First-principles data

At the r²SCAN (our DFT code, on a learned potential's structure) level, a Σ17(223) grain boundary in Rh shows a specific resistance AR of 0.4112 fΩ m². At the LDA (CP2K, unrelaxed, minimal basis) level, the Ru (101̄4) grain boundary with substitutional S at the tight site shows a specific resistance AR of 0.5369 fΩ m². At the LDA (CP2K, on a learned potential's structure) level, a Σ17(530) grain boundary in Mo, second form shows a specific resistance AR of 0.7079 fΩ m². At the LDA (SIESTA, on a learned potential's structure, single-ζ) level, a Σ3(112) grain boundary in Mo with S for its roomy atom and its tight atom taken out shows a specific resistance AR of 1.186 fΩ m². At the LDA (SIESTA, unrelaxed, minimal basis) level, a Σ = 5 (100) twist boundary in Cu shows a specific resistance AR of 0.1154 fΩ m². At the LDA (SIESTA, unrelaxed, minimal basis) level, a (101̄3) grain-boundary interface in ruthenium shows a specific resistance AR of 0.2384 fΩ m². According to LDA (CP2K, unrelaxed, minimal basis), a (10-12) grain boundary in Ru with O in hole 1 and O in hole 3 has a specific resistance AR of 0.5775 fΩ m². According to LDA (CP2K, on a learned potential's structure), the 2-fold Cu Σ19(331) GB supercell with S_Cu at the loose site has a specific resistance AR of 0.611 fΩ m². At the LDA (CP2K, on a learned potential's structure) level, the Cu Σ5(210) GB with two C interstitials (sites 1 and 2) in a 2× supercell shows a specific resistance AR of 0.6734 fΩ m². At the LDA (CP2K, unrelaxed, basis: double-ζ polarised) level, the Cl-doped Rh Σ11(113) grain boundary (substitution at the loose site) shows a specific resistance AR of 0.4172 fΩ m². At the LDA (SIESTA, unrelaxed, minimal basis) level, a Σ = 19 (331) iridium grain boundary shows a specific resistance AR of 0.3465 fΩ m². According to r²SCAN (CP2K, on a learned potential's structure), a Σ3(111) grain boundary in Cu with B in hole 1 and B for its roomy atom has a specific resistance AR of 0.4794 fΩ m². At the LDA (SIESTA, unrelaxed, minimal basis) level, a (112̄2) grain boundary in ruthenium with carbon occupying interstitial position 2 shows a specific resistance AR of 0.3854 fΩ m². According to LDA (SIESTA, unrelaxed, basis: double-ζ polarised), the 2-fold Cu Σ19(331) GB supercell with P_Cu at the loose site has a specific resistance AR of 0.3606 fΩ m². At the LDA (SIESTA, on a learned potential's structure, single-ζ) level, the Ir Σ3(111) grain boundary with S substituted at the loose site shows a specific resistance AR of 0.641 fΩ m². According to r²SCAN (CP2K, on a learned potential's structure), a Σ5(210) grain boundary in copper with oxygen atoms occupying interstices 1 and 2 has a specific resistance AR of 8.099 fΩ m².